Computed values

Task: estimate the RPBE result for regular Hf–O bond near the interface between amorphous SiO2 and amorphous HfO2 on top of it (2.1 Å into the amorphous HfO2 from interface 1, total charge 0, reaction: among the atoms of Hf-O + H2O, a step that breaks Hf-O, Hf-O, Hf-O and O-H and forms Hf-O, Hf-O, Hf-O, Hf-O, Hf-O and O-H) (remark: one path at one site in one model; not checked against measurements).
Answer: initial-state energy relative to the isolated neutral site and gas-phase H2O 0.54 eV and energy change from the isolated neutral site and gaseous H2O to the final state 2.12 eV

Q: What does r2SCAN ΔSCF give for an O atom (bonded to 3 Hf at 2.04 to 2.21 Å; 3.1 Å from the defect's centre; 4.3 Å into the monoclinic HfO2(001) from the electrode's outer plane) at Al on Hf's site (2.8 Å into the monoclinic HfO2(001) from the electrode's outer plane) in a stack of Ti3AlC(001)/monoclinic HfO2(001)/Ti3AlC(001) (remark: atoms' shifts narrowly missed their lab check; one small model of the interface; the stack's own moments are left out; the oxide's binding energies are probably too high)?
A: The O 1s binding energy relative to the Fermi level, calibrated to one measured line is 531.32 eV.

Task: estimate the r2SCAN result for a Ga atom (neighbours O at 1.81, 1.84, 1.86 and 1.88 Å; nearest metal Zn at 2.79 Å; 2.88 Å from the defect) at an O vacancy (charge +2; the missing O was bonded to 2 Ga and 2 Zn; nearest metals Zn at 1.6 Å, Zn at 2.1 Å, Ga at 2.4 Å, Ga at 2.9 Å and Zn at 3.1 Å) in amorphous Ga-Zn-O with Ga:Zn = 1:2 (remark: such values missed their lab check; a learned potential made the glass; includes a lasting rearrangement of the glass).
Answer: C_Q(⁷¹Ga) 14.8 MHz and quadrupolar asymmetry 0.68

Q: What does ωB97X-D3(BJ) give for an intermediate of the gas-phase protolysis Ru(EtCp)(dmpd) + HCl → Ru(EtCp)Cl + Hdmpd (singlet, whose only reacting bonds are the old Ru-C and the new H-C; Hdmpd: 2,4-dimethyl-1,3-pentadiene, dmpd: 2,4-dimethylpentadienyl)?
A: The entropy minus the summed entropies of the isolated reactants, all at 1 bar and 298 K is -144.2 J/(mol K), the ruthenium–hydrogen interatomic distance for the additional bond joining the reactants is 1.86 angstrom, the Mayer bond index of the additional Ru–H bond joining the two reactants is 0.23 and the Hirshfeld charge of the first reactant fragment is 0.55 e.

Task: estimate the PW6B95-D3(BJ)//ωB97X-D3(BJ) result for WCl5 + AlI3 → WCl4I + AlClI2 (gas-phase ligand exchange) (remark: not checked against measurements; strong spin-orbit coupling is left out).
Answer: ΔH of reaction at 298 K -15.8 kJ mol⁻¹

Task: estimate the DD-RSH-CAM result for the La_Ga defect in zinc-blende AsGa (remark: this charge state isn't settled).
Answer: shortest La–As bond length, q = +2 2.86 angstrom, La off-site displacement, q = +2 1.21 angstrom, shortest La–As bond length, q = 0 2.76 angstrom and La off-site displacement, q = 0 1.18 angstrom

Q: What does PBEsol give for the tetragonal (P42/nmc) phase of Hf0.5Zr0.5O2 doped with Ca on 6.25% of cation sites, with 3.12% of the O sites vacant for charge compensation (ε_xx = ε_yy = 0% referred to the polar phase's (001) plane, this phase's own lowest-energy orientation, one SQS realization, Hf15Zr15Ca2O62) (remark: not checked against measurements; the tetragonal cell is distorted, and is tetragonal only on average)?
A: The one third of the trace of the optical dielectric tensor is 5.19.

Q: What does transition-state theory on ωB97M(2)//PBE0-D3(BJ) give for the gas-phase reaction SiH3(NEt2) → SiH3(NHEt) + C2H4 (remark: not checked against measurements)?
A: The decadic logarithm of k∞ in s⁻¹ at a temperature of 200 °C is -18.9, the decadic logarithm of k∞ in s⁻¹ at a temperature of 300 °C is -13.2 and the decadic logarithm of k∞ in s⁻¹ at a temperature of 400 °C is -9.2.

Task: estimate the HSE06 on r2SCAN geometries result for a Ga atom (bonded to 4 O at 1.83 to 1.93 Å) in InGaZnO4 in the amorphous state (quenched structure 7, no defects) (remark: such values missed their lab check; a learned potential made the glass; the sign means little, as η is near 1).
Answer: C_Q(⁷¹Ga) 22.4 MHz

Task: estimate the r2SCAN result for an O atom (bonded to 1 In, 2 Ga and 1 Zn; 2.96 Å from the defect) at an O vacancy holding one H (charge +1; as H on metal; the missing O was bonded to 2 In and 1 Ga; nearest metals Ga at 1.8 Å, In at 2.1 Å, In at 2.2 Å, Ga at 3.1 Å and Ga at 3.2 Å) in amorphous oxide with a metal composition of In:Ga:Zn = 1:3:2 (remark: not checked against measurements; a learned potential made the glass; without the cell's charged background, about 0.2 eV higher per unit of positive charge; with the core hole its sign may differ).
Answer: initial-state chemical shift of the O 1s binding energy from its mean in the defect-free film 1.17 eV and initial-state chemical shift of the O 1s XPS binding energy from the same atom's defect-free value 0.19 eV

Task: estimate the RPBE//rev-vdW-DF2 result for the surface reaction Ir(CO)3(a) → Ir(CO)2(a) + CO(a) over Si-terminated IrSi(011) (axes b < a < c) (remark: this method puts whole depositions too far uphill).
Answer: energy change of the surface reaction, each species adsorbed on its own -0.53 eV

Q: What does PBEsol on HSE06 geometries give for a vacancy of B in BN (space group F-43m) (charge 0, spin 3/2, about Td symmetry, nucleus: B with 4 N at 1.52 to 1.58 Å, 1.52 Å from the atom with the most spin, mean of 12 alike) (remark: the sign means little, as η is near 1)?
A: The ¹¹B nuclear quadrupole coupling eQV_zz/h is -0.38 MHz.

Task: estimate the r2SCAN result for As substituting for Si at the coincidence interface of C54 TiSi2(001) with Ti-terminated TiN(111) (substituting on the most open Si site, one solute atom per 1.38 nm², matched at 7:19 surface cells, rotated by 4.2°, TiN strained by -3.1% and -3.6%, with a the shortest axis and c the longest) (remark: not checked against measurements; an idealized interface, with no sites tried inside the TiN; may not be fully relaxed; the host has moments that may be an artifact; the interface was relaxed in a higher electronic state).
Answer: segregation energy relative to a substitutional site in bulk TiSi2 (negative = favorable segregation) -0.18 eV

Q: What does HSE06 ΔSCF on r2SCAN geometries give for an O atom (neighbours Zn at 1.89 Å (which has 4 O), Zn at 1.89 Å (4 O), In at 2.03 Å (5 O); 2.69 Å from the defect) at an O vacancy holding one H (charge +1; as H on metal; the missing O was bonded to 1 In and 3 Zn; nearest metals Zn at 1.6 Å, Zn at 2.3 Å, In at 2.3 Å, Zn at 2.9 Å and Zn at 3.6 Å) in amorphous In-Zn-O with In:Zn = 1:2 (remark: not checked against measurements; a learned potential made the glass; includes a lasting rearrangement of the glass; without the cell's charged background, about 0.2 eV higher per unit of positive charge)?
A: The O 1s XPS binding energy shift vs. the mean over O atoms in the defect-free film is -0.20 eV.

Task: estimate the PBEsol result for perovskite SrHfO3 with 1 Sc for Hf and 1 F for O in 8 formula units (lowest arrangement found, stress-free, space group P1, pseudocubic axes a ≤ b ≤ c) (remark: the same calculation in PBEsol on the r2SCAN+rVV10 structure missed its lab check).
Answer: optical dielectric constant ε_opt (E ∥ a) 4.39, high-frequency dielectric constant along b 4.28 and high-frequency relative permittivity parallel to the c axis 4.39

Task: estimate the HSE06 result for N on O's site with added F near the interface of amorphous SiO2 on amorphous InGaZnO4 (model 2) (6.4 Å into the amorphous InGaZnO4 from interface 1) (remark: one site in one model; a metastable level; includes a wider rearrangement of the stack; this method missed its lab check).
Answer: thermodynamic transition level ε(+2/+1) relative to the valence band maximum of amorphous InGaZnO4 1.18 eV

Q: What does LAK give for C54 Si2Ti (lattice parameters ordered a < b < c) (remark: not checked against measurements)?
A: The ρ₀λ product along a (constant mean free path approximation) is 10.7 ×10⁻¹⁶ Ω m², the b-axis ρ₀λ figure of merit in the constant-mean-free-path approximation is 12.0 ×10⁻¹⁶ Ω m², the resistivity–mean free path product for transport along c, constant-λ approximation is 13.7 ×10⁻¹⁶ Ω m² and the ρλ averaged over directions at constant λ is 12.0 ×10⁻¹⁶ Ω m².

Task: estimate the HSE06 result for the O_N defect in β-N4Si3 (space group P63/m) (minimum-energy configuration at every charge state) (remark: a doubtful state; not checked against measurements).
Answer: trace of the relaxation volume tensor for q = -1, E_F at the VBM 1.8 Å3, relaxation volume in charge state -1 with the Fermi level at the conduction band minimum -0.4 Å3, dE_f/dε_∥ ((001) biaxial strain, tension positive, charge state -1, E_F = E_VBM) -118 meV/%, strain sensitivity of the defect formation energy under [100] uniaxial tensile stress, signed minimum over orientations (q = -1, Fermi level at VBM) -72 meV/% and upper limit over orientations of the formation energy vs. tensile strain slope, uniaxial stress along [100], charge -1, Fermi energy at the valence band edge 27 meV/%

Q: What does ωB97X-D3(BJ) give for gaseous SiH2(CO) (name: carbonyldihydridosilicon)?
A: The zero-point vibrational energy is 0.611 eV, the lowest harmonic wavenumber ν̃_min is 277 cm⁻¹ and the harmonic wavenumber of the highest-frequency mode is 2184 cm⁻¹.

Q: What does transition-state theory on rev-vdW-DF2//r2SCAN+rVV10 give for the reaction Hf(NEtMe)4 → Hf(NEtMe)3* + NEtMe* (Hf(NEtMe)4 = tetrakis(ethylmethylamido)hafnium) at a full inhibitor layer of ethanol (bound by EtOH → C2H5O* + ½ H2; 6.7 per nm²), less one molecule per cell, on W(110) (clean surface) (cell footprint 1.48 nm², gas pressure set to 10 Pa) (remark: not checked against measurements; a higher saddle may lie on the way; a product has no bond to the surface, and might desorb; from a constrained structure, not a true saddle; the product can fall back, so it assumes a further step that takes 1 s; the reference layer relaxed to a lower form; with estimated vibrations)?
A: The log10 of the net rate per site in s⁻¹ at 150 °C, for this reaction in the absence of competing ones is -43.4, the log10 of the net rate per site in s⁻¹ at 250 °C, for this reaction in the absence of competing ones is -36.5 and the log10 of the net rate per site in s⁻¹ at 350 °C, for this reaction in the absence of competing ones is -33.3.

Q: What does r2SCAN+rVV10 give for the band of the symmetric B-H stretch of BH2 bonded to two Si (one mode per cell) at the reacting site after the step B2H6(g) → BH3* + BH3(g) (at the two atoms of one dimer (bare Si and bare Si)) on Si(001)-2×1 with adsorbed H on all spectator sites (lateral cell size 2.4 nm²) (remark: the product may have lower forms)?
A: The average bond length for the stretching mode is 1.198 angstrom and the Cartesian harmonic force constant k coupling the two atoms along their bond is 21.1 eV/Å².

Q: What does a mean-field microkinetic model on optB88-vdW//rev-vdW-DF2 (worse than guessing on published processes) give for thermal ALD of NiSi2 on Si-terminated NiSi2(111) from Ni(iPr-dad)2, then SiHCl3, then H2 (doses: 10 Pa for 2 s then 100 Pa for 10 s then 100 Pa for 10 s, with 5 s purges, iPr-dad: 1,4-diisopropyl-1,4-diazabutadiene) (remark: this model missed its lab check; growth from the precursor alone may be false; the model has no sink for the precursor's carbon, so any that stays limits growth; some by-products' volatility is assumed; saturation is unsure, as dense layers rebuild the surface; unlimited, CVD-like growth from an endless supply of gas, off the film's composition, with solid C favoured)?
A: The net GPC (Ni, 400 °C) is 1.3 atoms/nm² and the net GPC (Si, 400 °C) is 0.63 atoms/nm².

Task: estimate the r2SCAN on r2SCAN+rVV10 geometries result for the reaction Si-N + NH3 → Si-NH2 + H-N of one molecule with one Si-N bond in amorphous Hf2Si2O5N2 (at one 1.69 Å bond picked as typical, with the attacked Si bonded to 2 O and 2 N, and the leaving N to 3 Si at angles of 120° and 151° to the bond) (remark: barely checked against measurements; a learned potential made the glass; other bonds change too; probably about 0.2 eV too low, to judge by coupled cluster on molecules; the search is unsure in glasses with a metal; the attacked bond doesn't fully break).
Answer: ΔE‡ (relative to the separated gas molecule and glass) 2.56 eV

Task: estimate the r2SCAN result for planar-constrained hexagonal h-AlN with 12.5% of the cations replaced by Zn and 4.17% by Mo (zero pressure, one Al40Zn6Mo2N48 SQS) (remark: not checked against measurements).
Answer: lattice parameter a 3.312 angstrom and unit-cell dimension along the c axis 4.261 angstrom